Relaxed structures from a DFT study of these cases:
- a 2-atom Au cluster on Ru(0001), with a quarter layer of O in hcp hollows (2×2)
- a single Au adatom on Ru(0001), with a quarter layer of O in hcp hollows (2×2)
- a 3-atom Au cluster on Ru(0001), with a quarter layer of O in hcp hollows (2×2)
- a 4-atom Au cluster on Ru(0001), with a quarter layer of O in hcp hollows (2×2)
- a 5-atom Au cluster on Ru(0001), with a quarter layer of O in hcp hollows (2×2)
- a 6-atom Au cluster on Ru(0001), with a quarter layer of O in hcp hollows (2×2)

They can include metastable forms and reference structures, such as a clean host or a free molecule. Learned potentials proposed many of the starting structures, and made any amorphous part.

A slab (AuO4Ru64), relaxed in r2SCAN+rVV10 with the first 32 atoms held:
69
Lattice="10.788 0 0 -5.394 9.3427 0 0 0 26" pbc="T T F"
Ru -0.004 1.56 2
Ru 2.693 1.56 2
Ru 5.39 1.56 2
Ru 8.087 1.56 2
Ru -1.353 3.896 2
Ru 1.344 3.896 2
Ru 4.041 3.896 2
Ru 6.738 3.896 2
Ru -2.701 6.231 2
Ru -0.004 6.231 2
Ru 2.693 6.231 2
Ru 5.39 6.231 2
Ru -4.05 8.567 2
Ru -1.353 8.567 2
Ru 1.344 8.567 2
Ru 4.041 8.567 2
Ru 1.344 0.781 4.126
Ru 4.041 0.781 4.126
Ru 6.738 0.781 4.126
Ru 9.435 0.781 4.126
Ru -0.004 3.117 4.126
Ru 2.693 3.117 4.126
Ru 5.39 3.117 4.126
Ru 8.087 3.117 4.126
Ru -1.353 5.453 4.126
Ru 1.344 5.453 4.126
Ru 4.041 5.453 4.126
Ru 6.738 5.453 4.126
Ru -2.701 7.788 4.126
Ru -0.004 7.788 4.126
Ru 2.693 7.788 4.126
Ru 5.39 7.788 4.126
Ru -0.005 1.558 6.221
Ru 5.391 1.558 6.221
Ru -2.701 6.23 6.215
Ru 2.693 6.241 6.225
Ru 2.693 1.532 6.263
Ru 8.087 1.526 6.275
Ru -1.328 3.914 6.269
Ru 1.323 3.911 6.272
Ru 4.062 3.911 6.272
Ru 6.714 3.914 6.269
Ru -0.004 6.202 6.272
Ru 5.389 6.202 6.272
Ru -4.026 8.574 6.264
Ru -1.376 8.574 6.264
Ru 1.359 8.581 6.27
Ru 4.026 8.581 6.27
Ru 2.693 3.116 8.269
Ru 8.087 3.121 8.275
Ru -0.002 7.788 8.272
Ru 5.388 7.788 8.272
Ru 1.443 0.725 8.35
Ru 3.942 0.725 8.35
Ru 6.791 0.74 8.401
Ru 9.383 0.74 8.401
Ru 0.004 3.219 8.367
Ru 5.382 3.219 8.367
Ru -1.272 5.405 8.369
Ru 1.264 5.414 8.37
Ru 4.121 5.413 8.37
Ru 6.658 5.405 8.369
Ru -2.701 7.867 8.361
Ru 2.693 7.873 8.36
O 0.095 1.566 9.49
O 5.29 1.566 9.49
O -2.701 6.223 9.504
O 2.693 6.232 9.503
Au 8.087 1.724 10.553
